DFT results

compound; case; functional; remark; lower bound on the uptake rate ratio of hydrogen-terminated SiGe to HfO2 at 150 °C (in orders of magnitude); lower bound on the uptake rate ratio of hydrogen-terminated SiGe to HfO2 at 250 °C (in orders of magnitude); lower bound on the uptake rate ratio of hydrogen-terminated SiGe to HfO2 at 350 °C (in orders of magnitude); upper limit of log10(uptake rate on H-terminated SiGe / uptake rate on HfO2) at 150 °C; upper limit of log10(uptake rate on H-terminated SiGe / uptake rate on HfO2) at 250 °C; upper limit of log10(uptake rate on H-terminated SiGe / uptake rate on HfO2) at 350 °C
Si0.5Ge0.5(100)-(2×1), with one H on each dimer atom versus amorphous HfO2 with 6.7 OH per nm²; "initial uptake of tetrakis(dimethylamido)hafnium after the inhibitor (dimethylamino)trimethylsilane (100 Pa; a full layer wherever it stays), precursor at 10 Pa"; transition-state theory on ωB97M-V//r2SCAN+rVV10 (no better than guessing on published processes); "r2SCAN+rVV10 missed its lab check on sticking probabilities; first steps on ideal surfaces, not a film's selectivity; one patch of a glass that a learned potential made; the limits are for a further step that takes 1 s or no time; this approach missed its lab check on selectivity; uptake on H-terminated SiGe may be too low; uptake on HfO2 is rough"; -1.1; 0.1; 0.8; 11.9; 11.0; 9.7